DFT results

crystal & system & theory & remark & result \\
\hline
pristine (100) surface of TiN & reaction C5HF6O2* + H2 → Hhfac + H* at a full inhibitor layer of hexafluoroacetylacetone (enol) (bound by Hhfac → C5HO2F6* + ½ H2; 2.8 per nm²), surface cell area 1.78 nm² & r²SCAN+rVV10 & this method missed its lab check on layers' densities and losses; a higher saddle may lie on the way; an unconfirmed saddle; its electronic state is in doubt & reaction barrier from the adsorbed state 1.58 eV; ΔE‡ relative to the separated reactants 1.35 eV \\
Si(100)-(2×1), with one Cl on each dimer atom & (1-ethyl-1,4-cyclohexadiene)(ethylbenzene)ruthenium adsorbed, 1.18 nm² cell & transition-state theory on optB88-vdW//r²SCAN+rVV10 & not checked against measurements; an electron probably moves on adsorption; crowded by its periodic images & Arrhenius activation energy for molecular desorption (250 °C) 0.86 eV; lg(k_des/s⁻¹), molecular desorption, T = 150 °C 7.8; lg(k_des/s⁻¹), molecular desorption, T = 250 °C 9.8; lg(k_des/s⁻¹), molecular desorption, T = 350 °C 11.1; lg(k_des/s⁻¹), molecular desorption, T = 450 °C 12.0 \\
bare Cu(111) & reaction HfCp(NMe2)3 → C11H22HfN3* + H* (by C-H scission; HfCp(NMe2)3 = (cyclopentadienyl)tris(dimethylamido)hafnium) at a full inhibitor layer of thiophene (bound by thiophene → C4H3S* + ½ H2; 4.7 per nm²), 1.48 nm² cell, gas at 10 Pa & transition-state theory on r²SCAN+rVV10 & not checked against measurements; with estimated vibrations & activation energy for reaction out of the adsorbed state from the Arrhenius equation at 250 °C 1.91 eV; log10 of the pre-exponential factor for the reaction from the adsorbed state in s⁻¹ at 250 °C 12.7; decadic logarithm of the rate coefficient in s⁻¹ for reaction out of the adsorbed state at 250 °C -5.6; log10 of the fraction of impinging molecules that react at 250 °C -19.1 \\
clean (111) face of CoSi2 exposing a Si-Co-Si triple layer & reaction HfCl4 → HfCl3* + Cl* at a full inhibitor layer of (dimethylamino)trimethylsilane (bound by SiMe3(NMe2) → SiC5H14N* + H*; 2.7 per nm²), surface cell area 1.10 nm² & rev-vdW-DF2//r²SCAN+rVV10 & not checked against measurements; a surface atom is drawn up, over an unknown barrier; the top may be a constrained point on the way into the layer & ΔE‡ relative to the separated reactants 1.41 eV; ΔE_TS = E_TS(with inhibitor) − E_TS(without inhibitor), best site on each surface 2.21 eV \\
bare β-Mo2N(001) & (dimethylamino)trimethylsilane adsorbed, surface cell area 1.44 nm² & r²SCAN+rVV10 & r2SCAN+rVV10's magnetism here may be an artefact; the slab has a lower form & difference in cell dipole moment, after minus before adsorption (positive if its positive end points outward) 0.70 e Å; ΔWF upon adsorption -0.87 eV; ZPE correction to the adsorption energy 0.03 eV; ΔS_ads^harm at 250 °C, 1 bar -222 J/(mol K) \\
a-HfO2 (6.7 OH/nm²) & reaction [C6H4FN]H* + Hf(NMe2)4 → [C6H4FN]Hf(NMe2)3* + HNMe2 (Hf(NMe2)4 = tetrakis(dimethylamido)hafnium) at a full inhibitor layer of FC6H4NH2 (bound by FC6H4NH2 + OH* → C6H5NF* + H2O; 3.3 per nm²), less one molecule per cell,, surface cell area 1.19 nm² & r²SCAN+rVV10 & one patch of a glass that a learned potential made & shorter reacting H–N bond distance at the saddle point 1.31 Å; TS H···N distance, longer reacting contact 1.36 Å; shorter reacting Hf–N bond distance at the saddle point 2.21 Å; TS Hf···N distance, longer reacting contact 2.37 Å \\
bare W(110) & reaction C3H9Si* → CH3* + C2H6Si* at a full inhibitor layer of chlorotrimethylsilane (bound by SiMe3Cl → SiC3H9* + Cl*; 2.0 per nm²), 1.48 nm² cell & RPBE//r²SCAN+rVV10 & r2SCAN+rVV10 missed its lab check on layers' densities and losses & reaction barrier 0.71 eV \\
amorphous Si3N4 with 4.3 NH2 and 4.3 NH per nm² & reaction N-H* + Hf(NMe2)4 → N-Hf(NMe2)3* + HNMe2 (Hf(NMe2)4 = tetrakis(dimethylamido)hafnium) at a full inhibitor layer of (3-aminopropyl)triethoxysilane (bound by APTES → SiC9H22NO3* + H*; 1.7 per nm²), 1.16 nm² cell & ωB97M-V//r²SCAN+rVV10 & not checked against measurements; an unconfirmed saddle; its edge-sharing tetrahedra may be unusually reactive; one patch of a glass that a learned potential made; the reference layer relaxed to a lower form; the slab has a lower form & ΔE‡ relative to the separated reactants -0.16 eV; reaction barrier from the adsorbed state 0.92 eV; ΔE_TS = E_TS(with inhibitor) − E_TS(without inhibitor), best site on each surface 0.82 eV \\
(2×1) oxygen-covered Mo(110) surface (½ ML in threefold sites) & tetrakis(dimethylamido)hafnium adsorbed on a full inhibitor layer of (dimethylamino)trimethylsilane (bound by SiMe3(NMe2) → SiC3H9* + C2H6N*; 1.1 per nm²), 1.82 nm² surface unit cell, gas-phase pressure of 10 Pa & transition-state theory on r²SCAN+rVV10 & not checked against measurements; it binds more strongly between the inhibitors; rates may be too high at low temperature; with estimated vibrations & base-10 logarithm of the equilibrium fractional coverage of the intact adsorbate at 250 °C, without reactions -7.8 \\
a-SiO2 with 4.1 F/nm² & reaction F* + Hf(MeCp)2Me(OMe) → OMe* + Hf(MeCp)2MeF (Hf(MeCp)2Me(OMe) = methoxo(methyl)bis(methylcyclopentadienyl)hafnium), surface cell area 1.45 nm² & HSE06-D3(BJ)//r²SCAN+rVV10 & r2SCAN+rVV10 missed its lab check on barriers; a higher saddle may lie on the way; an unconfirmed saddle; one patch of a glass that a learned potential made; the slab has a lower form & ΔE‡ relative to the separated reactants -0.20 eV \\
Ru(0001) with 1 ML of H in fcc hollow sites & reaction Ru(tmm)(CO)3 → Ru(CO)3* + tmm* (Ru(tmm)(CO)3 = tricarbonyl(trimethylenemethane)ruthenium), surface cell area 1.01 nm² & optB88-vdW//r²SCAN+rVV10 & not checked against measurements & reaction energy from the separated reactants to the adsorbed products 0.56 eV \\
amorphous Al2O3 with 7.2 OH per nm² & reaction [C6H5N]H* + InMe3 → [C6H5N]InMe2* + CH4 (InMe3 = trimethylindium) at a full inhibitor layer of aniline (bound by aniline + OH* → C6H6N* + H2O; 4.5 per nm²), less one molecule per cell,, 1.11 nm² cell & rev-vdW-DF2//r²SCAN+rVV10 & not checked against measurements; one patch of a glass that a learned potential made; the slab has a lower form & ΔE‡ relative to the separated reactants 0.51 eV; reaction barrier from the adsorbed state 1.49 eV; reaction energy from the separated reactants to the adsorbed products -0.74 eV; energy of the separated products relative to the separated reactants -0.87 eV \\